First-principles data

Calculations on a substitutional iridium impurity at the titanium site (IrTi) in rutile (titania) (total magnetization (μB): 1 for q = 0, 0 for q = -1) with r2SCAN meta-GGA (remark: depends on the cell's size; such values missed their lab check) yield an E(q = 0, R_eq of q = -1) − E(q = 0, R_eq of q = 0) of 0.53 eV, a S_HR in charge state 0, from the geometry of charge state -1 of 9.6, an effective vibrational quantum ħΩ at charge 0 along the generalized coordinate Q between charge states 0 and -1 of 40 meV, an E(q = -1, R_eq of q = 0) − E(q = -1, R_eq of q = -1) of 0.52 eV, a S_HR in charge state -1, from the geometry of charge state 0 of 9.3 and an effective vibrational quantum ħΩ at charge -1 along the generalized coordinate Q between charge states 0 and -1 of 40 meV.
With DD-PBE0 on HSE06 geometries, we obtain for Pb on Si's site in α-quartz SiO2 (P3221) (charge -1, spin 1/2, about C1 symmetry, nucleus: O with 1 Si at 1.57 Å and 1 Pb at 2.11 Å, 2.11 Å from the atom with the most spin) a ¹⁷O isotropic hyperfine coupling constant of -69.3 MHz, a ¹⁷O dipolar hyperfine coupling T (A∥ = a_iso + 2T) of -9.60 MHz, an e²qQ/h for ¹⁷O of -4.62 MHz and a net unpaired spin inside the atomic Voronoi polyhedron of 0.056 electrons.
With DD-RSH-CAM, we obtain for Pb on Al's site in luzonite Ga3AlAs4 (P-43m) (an ordered alloy) (remark: this method missed its lab check) a highest stable charge state of 1 e and a lower end of the stable charge-state range of -1 e.
With RPBE at r2SCAN's lattice, we obtain for a silicon–carbon defect pair (SiGa–CO) in β-gallia (C2/m) (charge 0, at a 3-fold site of O and a 4-fold site of Ga, C1 symmetry, local vibrational mode: the highest of 4, shared by the defect's C and Si) (remark: its lab check passed, but had no case like this) a harmonic wavenumber ν̃ of 995 cm-1.
Calculations on a hydrogen–calcium defect pair (H_i–Ca_Hf) in m-hafnium dioxide (charge -1, atom: O with 3 Hf at 2.09 to 2.20 Å and 1 Ca at 2.29 Å, 2.3 Å from the defect) with PBEsol ΔSCF on r2SCAN geometries (remark: such values missed their lab check) yield an O 1s binding energy shift with respect to the corresponding site in the pristine bulk of -0.62 eV and a ΔE_B(O 1s) relative to the perfect-crystal O site average of -0.39 eV.
Calculations on the etch step (*N)3Si(NH2) + HF(g) + NH3(g) → (*N)2SiF(NH2) + *NH + NH3(g) (HF breaking the Si-N back bond, with NH3 as the proton's relay) on non-crystalline Si3N4 with surface concentrations [NH2] = 4.3 nm⁻² and [NH] = 4.3 nm⁻² (at the silicon atom originally bound to nitrogen at 1.73, 1.73, 1.79 and 1.79 Å, with the 1.79 Å bond being cleaved, 1.16 nm² slab model) with rev-vdW-DF2//r2SCAN+rVV10 (remark: r2SCAN+rVV10 missed its lab check on barriers; a higher saddle may lie on the way; a lower path may exist; its edge-sharing tetrahedra may be unusually reactive; one patch of a glass that a learned potential made; one site of one small amorphous model; other bonds change too; the product has a lower form; the saddle covers only a later part of the step; the saddle covers only part of the step; the surface is metastable, as it has a lower form) yield a reverse barrier height (from an intermediate state) of 0.47 eV.
With RPBE, we obtain for Mn transport along the Σ11 (113)/[1-10] symmetric tilt grain boundary in face-centred cubic Ir (remark: the same calculation in r2SCAN missed its lab check) a total activation energy for diffusion along [1-10] of 2.48 eV, a total activation energy for diffusion along [33-2] of 3.54 eV, an activation energy in the easiest direction minus the bulk value of -1.51 eV and a difference between grain-boundary and bulk activation energies plus segregation energy (lowest-barrier direction) of -1.58 eV.
Calculations on a surface Al atom (bonded to 3 O, and to Cl of the adsorbate; 0.5 Å below the adsorbate-free surface's top heavy atom) beside intact adsorbed AlCl3 on bare a-Al2O3 surface (θ = 0.90 nm⁻²) with r2SCAN ΔSCF on r2SCAN+rVV10 geometries (remark: its lab check passed, but had no case like this; one small patch, and a learned potential made the glass; partly dissociated, with a bond stretched by over 18%; a bond of the surface opens) yield an Al 2p3/2 relative binding energy (substrate line set to zero) of 0.77 eV, an Al 2p3/2 CLS in the initial-state approximation, relative to the substrate peak of 0.68 eV and an Al 2p3/2 XPS shift due to final-state effects, measured from the substrate's own peak of 0.09 eV.
Calculations on a single Nb adatom on Si(111), with one H on each top Si atom (including any reaction with the surface) with r2SCAN+rVV10 (remark: this method missed its lab check; it reacts with the surface, and a lower structure may well be missing) yield a −E_ads, relative to the free atom (positive for stable adsorption) of 3.77 eV.
With DFT (PBEsol), we obtain for nickel interstitial migration in hafnon (hafnium orthosilicate) (path: the lowest for long-range travel along one line, charge +2) (remark: the supercell may bias an open shell's anisotropy; not checked against measurements) a strain derivative of the migration barrier for biaxial strain in the (001) plane (tensile positive) of -78 meV/% and a strain derivative of the migration barrier for uniaxial stress along [100] (tensile strain positive) of -37 meV/%.
Calculations on La on Pt's site in PtAl2 (Fm-3m) (rich limits set by the pure elements or spontaneous vacancies, ignoring other compounds) with optB86b-vdW on r2SCAN geometries (remark: not checked against measurements) yield a dissolution energy of La from bulk La (Pt-rich) of 3.67 eV and a dissolution energy of La from bulk La (Al-rich) of 1.02 eV.
With binary-encounter-Bethe (BEB) theory on G0W0 levels//ωB97X-D3(BJ), we obtain for gaseous Mg(OH) (name: hydroxomagnesium) (remark: not checked against measurements) a total cross section for ionization by electron impact at 50 eV of 5.50 Å², a total cross section for ionization by electron impact at 70 eV of 5.50 Å², a total cross section for ionization by electron impact at 100 eV of 5.16 Å², a total cross section for ionization by electron impact at 200 eV of 3.96 Å², a total cross section for ionization by electron impact at 500 eV of 2.29 Å² and a total cross section for ionization by electron impact at 1000 eV of 1.38 Å².